{"compound": "spinel CuNi₂S₄", "method": "DFT (r2SCAN)", "elastic constant (C11) [GPa]": 149, "elastic constant (C12) [GPa]": 91.0, "elastic constant (C44) [GPa]": 53.1}
{"compound": "monoclinic La₄B₃C₄", "space_group": "P2/m", "method": "DFT (r2SCAN)", "elastic constant (C46) [GPa]": -8.1}
{"compound": "rhombohedral Ga₇S₁₀", "space_group": "R32", "method": "DFT (r2SCAN)", "elastic constant (C11) [GPa]": 51.1, "elastic constant (C12) [GPa]": 10.7, "elastic constant (C13) [GPa]": 11.2, "elastic constant (C33) [GPa]": 80.8, "elastic constant (C44) [GPa]": 22.1, "elastic constant (C14) [GPa]": -2.7}
{"compound": "InP3", "space_group": "R-3m", "method": "DFT (r2SCAN)", "elastic constant (C11) [GPa]": 139, "elastic constant (C12) [GPa]": 50.2, "elastic constant (C13) [GPa]": 30.0, "elastic constant (C33) [GPa]": 70.9, "elastic constant (C44) [GPa]": 15.5, "elastic constant (C14) [GPa]": 2.2}
{"compound": "La3Al4Sn2", "space_group": "C2/m", "method": "DFT (r2SCAN)", "elastic constant (C46) [GPa]": -0.2}
{"compound": "triclinic C₁₀H₁₂N₄OS", "space_group": "P1̄", "method": "r2SCAN+rVV10", "elastic constant (C45) [GPa]": -5.6, "elastic constant (C46) [GPa]": -7.5, "elastic constant (C56) [GPa]": 2.4}
{"compound": "monoclinic Zr₂NiGeSi", "space_group": "C2/m", "method": "DFT (r2SCAN)", "elastic constant (C44) [GPa]": 103, "elastic constant (C55) [GPa]": 86.0, "elastic constant (C66) [GPa]": 95.1, "elastic constant (C15) [GPa]": -13.3, "elastic constant (C25) [GPa]": 11.2, "elastic constant (C35) [GPa]": 13.6}
{"compound": "orthorhombic Y₃Pt₃In₂Sn", "space_group": "Amm2", "method": "DFT (r2SCAN)", "elastic constant (C44) [GPa]": 53.0, "elastic constant (C55) [GPa]": 60.2, "elastic constant (C66) [GPa]": 58.9}
{"compound": "hexagonal Y₆PdBi₂", "space_group": "P6̄2m", "method": "r2SCAN+rVV10", "elastic constant (C11) [GPa]": 109, "elastic constant (C12) [GPa]": 41.1, "elastic constant (C13) [GPa]": 43.5, "elastic constant (C33) [GPa]": 94.8, "elastic constant (C44) [GPa]": 44.0}
{"compound": "monoclinic potassium pyruvate", "space_group": "P2₁/c", "method": "r2SCAN+rVV10", "elastic constant (C11) [GPa]": 22.9, "elastic constant (C12) [GPa]": 19.5, "elastic constant (C13) [GPa]": 10.9, "elastic constant (C22) [GPa]": 41.1, "elastic constant (C23) [GPa]": 10.6, "elastic constant (C33) [GPa]": 27.5}
{"compound": "NaSi2O4(OH)·H2O", "space_group": "Fdd2", "method": "DFT (r2SCAN)", "elastic constant (C44) [GPa]": 24.9, "elastic constant (C55) [GPa]": 21.9, "elastic constant (C66) [GPa]": 58.5}
{"compound": "monoclinic Cr₄Mn", "space_group": "C2/m", "method": "DFT (r2SCAN)", "elastic constant (C44) [GPa]": 80.7, "elastic constant (C55) [GPa]": 25.8, "elastic constant (C66) [GPa]": 81.8, "elastic constant (C15) [GPa]": -24.5, "elastic constant (C25) [GPa]": 37.8, "elastic constant (C35) [GPa]": -17.3}